Calculated properties

Formula, Theory, Remark, "Reaction energy E_rxn, non-interacting separate adsorbates [eV]"
the reaction CH* → C* + H* on Mo(321), r²SCAN+rVV10//rev-vdW-DF2, not checked against measurements, -0.26
CH₂C* dissociation into CH₂* and C* on Ru(10-11), r²SCAN+rVV10//rev-vdW-DF2, not checked against measurements, -0.59